Q: What does PBEsol ΔSCF on r2SCAN+rVV10 geometries give for a C atom (bonded to 3 H and O) of intact adsorbed MeOH on fluorinated m-HfO2(001) with 7.6 bridging F/nm² (coverage 0.95 per nm²) (remark: not checked against measurements; one of several forms of this termination; the surface is metastable, as it has a lower form)?
A: The C 1s core-level shift (CLS) with respect to carbon bonded to 3 H and one O in the free methanol molecule is -0.13 eV.

Q: What does ωB97M-V//ωB97X-D3(BJ) give for the reaction RhFCl2⁺(g) → RhCl2(g) + F⁺(g) (remark: not checked against measurements; a ground state's spin is unsure)?
A: The D(0 K) is 9.51 eV.

Q: What does rev-vdW-DF2 on r2SCAN+rVV10 geometries give for lone Ag adatom on a suspended h-BN sheet, one layer thick, with a tetravacancy of one N and its three neighbours, its 6 edge atoms replaced by O (remark: not checked against measurements)?
A: The through-sheet diffusion barrier from where the atom lands is 0.84 eV.

Q: What does r2SCAN+rVV10 give for a full inhibitor layer of butanal (bound by butanal → C4H8O*) on amorphous MoO3 slab with a surface OH density of 4.1 per nm², modeling the native oxide on molybdenum (1.46 nm² cell, 4.8 molecules per nm²) (remark: one patch of a glass that a learned potential made; some protons have moved; this layer may not form)?
A: The E_HOMO − E_vac of the slab is -6.29 eV and the slab CBM vs. vacuum is -4.36 eV.

Task: estimate the LC-ωPBE-D3(BJ)/SMD//B3LYP-D4 result for the aqueous cleavage of the Si-O bond of Si(CH=CH2)(OH)2-OSiH3 (a cluster model of a low-k film or a silane's monolayer) by acid hydrolysis with H3O⁺ (3 further explicit waters, etchant at 1 mol/L, associative path) (remark: this method missed its lab check; a structure keeps a stray imaginary mode; probably too high, as the hydronium must stay beside the bond).
Answer: ΔG(TS2, Si–O cleavage + H transfer) vs. separated reactants at 25 °C 88.6 kJ mol⁻¹

Q: What does r2SCAN + T-matrix and Boltzmann transport give for a selenium-on-arsenic substitution in InAs (charge +1, no free-carrier scattering, 1e20 defects/cm³) (remark: this method missed its lab check on dopants that give free carriers; the host's gap nearly or wholly closes in this functional)?
A: The average phonon-defect scattering rate at 0.5 THz due to the mass difference only is 7.9e-05 ns⁻¹, the average phonon-defect scattering rate at 1 THz due to the mass difference only is 0.0021 ns⁻¹, the average phonon-defect scattering rate at 1.5 THz due to the mass difference only is 0.032 ns⁻¹ and the average phonon-defect scattering rate at 2 THz due to the mass difference only is 0.023 ns⁻¹.

Task: estimate the RPBE on r2SCAN geometries result for the recoil ejection of CuF from the surface of initially bare Cu(111), then modified (added F: 1.5 per nm²) (kick along the outward normal to the group CuF as a whole with ligands that it shared with its neighbours, which has 9 Cu-Cu and 2 F-Cu bonds to the surface and whose Cu lies 1.40 Å below the highest atom, 0.66 nm² cell at 0 K) (remark: the same calculation in r2SCAN missed its lab check on differences between elements' cohesive energies).
Answer: frozen-fragment dissociation energy for loss of neutral CuF 3.59 eV

Task: estimate the RPBE//rev-vdW-DF2 result for Mo(CH2CHCH2)* + H* → Mo* + CH3CHCH2* on Mo(111) (remark: the saddle is only one stage's, and another may be higher; DFT didn't follow the whole path; the saddle is mainly another motion than the bond's breaking).
Answer: activation barrier with respect to the separately adsorbed reactants 1.17 eV

Q: What does r2SCAN+rVV10 give for the reaction Si-O + H2 → Si-H + H-O of one molecule with one Si-O bond in phosphosilicate glass with one P to eight Si (modelled as Si32P4O74) (at one 1.63 Å bond picked for a low transition state, with the attacked Si bonded to 4 O, and the leaving O to 2 Si at an angle of 127° to the bond, with the molecule beside it, before it reacts) (remark: the glass is a bond-switching model)?
A: The distance between the attacked Si and the leaving O is 1.63 Å, the Si···H separation of the attacked centre and the guest molecule's attacking atom is 3.70 Å, the r(attacking H···transferred H) is 0.75 Å and the distance between the leaving-group oxygen and the transferring hydrogen is 2.95 Å.

Task: estimate the ωB97X-D3(BJ) result for gaseous Hf(SiH3)4⁻ (doublet, anion of: tetrakis(silyl)hafnium).
Answer: center–ligand internuclear distance R(Hf–Si) 2.730 Å, minimum Si-Hf-Si angle 106 ° and largest angle subtended at Hf by two Si atoms 115 °

Task: estimate the r2SCAN ΔSCF on r2SCAN+rVV10 geometries result for a surface N atom (bonded to H and Si, and to Si of the adsorbate; 1.1 Å below the adsorbate-free surface's top heavy atom) beside intact adsorbed SiCl4 on amorphous Si3N4 with 4.3 NH2 and 4.3 NH per nm² (coverage 0.86 per nm²) (remark: its lab check passed, but had no case like this; one small patch, and a learned potential made the glass; the surface is metastable, as it has a lower form; a bond of the surface opens).
Answer: N 1s binding energy (referenced to the vacuum level of the adsorbate-free surface, calibrated to one measured line) 401.66 eV, ΔEB(N 1s) relative to the substrate line 0.64 eV, initial-state component of the N 1s binding energy shift with respect to the substrate line 0.32 eV and relaxation contribution to the N 1s chemical shift with respect to the substrate peak 0.32 eV

Task: estimate the r²SCAN result for the complex formed by interstitial oxygen and a tellurium substitutional in Si (charge 0, Cs symmetry, local vibrational mode: the highest of 2, an asymmetric Si-O-Si stretch) (remark: a nearby empty level may soften the modes too much).
Answer: harmonic vibrational wavenumber 1127 cm-1, harmonic frequency calculated in the 64-atom host supercell with one k-point 1114 cm-1 and harmonic wavenumber after ¹⁶O → ¹⁸O isotopic substitution of the defect's oxygen 1075 cm-1